Task: estimate the transition-state theory on HSE06-D3(BJ)//r2SCAN+rVV10 with a CCSD(T) cluster correction result for the reaction O-H* + ZnEt2 → O-ZnEt* + C2H6 (first ligand exchange) on α-cristobalite SiO₂(101) surface with OSiMe3 and OH densities of 2.4 and 2.4 nm⁻² (1.63 nm² supercell) (remark: r2SCAN+rVV10 missed its lab check on barriers).
Answer: log_10 k(300 °C) for barrier crossing by the adsorbed reactant (k in s⁻¹) 4.3 and log_10 k(400 °C) for barrier crossing by the adsorbed reactant (k in s⁻¹) 5.4